Within r²SCAN, Hf11N15 (#12) is found to have an energy of formation of -1.8 eV/atom.
antiperovskite Sr3GeO (#62) was studied in r²SCAN, where its energy of formation equals -1.6 eV/atom.
ScSbS3 (#148) was studied in r²SCAN+rVV10, where its energy of formation equals -1.2 eV/atom.
ThP2O7 (#148) was studied in r²SCAN, where its energy of formation equals -3.0 eV/atom.